## Be2Ge2PAs3 in C2, Sn substituting for Ge, 1 in 8
BLYP results
calculated widest band gap in the vicinity of the Fermi level: 0.812 eV
calculated energy of the lowest unoccupied state relative to the highest occupied state: 0.812 eV

## orthorhombic Au1 In1 Sr1 in Pnma, #62
DFT-LDA results
density of electronic states g(E) within roughly 0.4 eV on either side of the Fermi level: 0.499 states/eV per atom

## tetragonal Ba1 Ge1 N4 Sn1 Sr1 in I-4, #82
AM05 results
E_form: -0.40 eV/atom

## cubic Al1 H6 Li1 Rb2 in Fm-3m, #225, Ba on the Rb site, 1 of 8 replaced
GGA-PBEsol results
energy of substitution: -0.38 eV

## orthorhombic ordered Si0.5Sn0.5(001) surface in Fmmm, #69, H-capped slab of thickness 16.4 Å
SevenNet-0 (machine-learned potential) results
surface energy γ relative to the bulk crystal and gas-phase H2: 0.893 J/m^2

## cubic Au1 Ni1 Sb1 in F-43m, #216, Pt on the Au site, 1 of 8 replaced
HSE results
energy of substitution: -0.45 eV

## inverse Heusler Mn2CoSb, neutral Sb vacancy, 32 atoms per supercell
r²SCAN results
remark: doubtful: the run may have ended in a false, metastable or unconverged electronic or spin state
density of electronic states g(E) within roughly 0.4 eV on either side of the Fermi level: 0.532 states/eV per atom
spin polarization near E_F: -25.11 %
total spin magnetic moment of the cell: 69.14 μ_B
largest single-site spin moment (m_max): 3.956 μ_B

## orthorhombic N5 Sc4 Zr1 in Immm, #71
GGA-PBEsol results
density of electronic states g(E) within roughly 0.2 eV on either side of the Fermi level: 0.140 states/eV per atom
Hill shear modulus: 172.8 GPa
aggregate Young's modulus Y (VRH): 412.9 GPa
ν_VRH: 0.195
longitudinal wave velocity of the polycrystalline aggregate: 9.516 km/s
polycrystalline transverse sound velocity: 5.858 km/s